Formula & System & Method & Remark & Electron affinity of the positive polar surface [eV] & Calculated band gap (counting any surface states) [eV] \\
\hline
free-standing (101) slab of polar orthorhombic (Pca21) ZrO$_{2}$ with 8 cation layers & c-axis polarization, 5 H$_{2}$O added to each side of the slab, in-plane cell area 37 Å² & one-shot HSE06 on r²SCAN+rVV10 orbitals and geometries & not checked against measurements; it may have no barrier to the lower form; some molecules are loosely bound and turn easily; sensitive to the arrangement of H; only metastable; the k-mesh can miss a band edge & 0.45 & 4.60 \\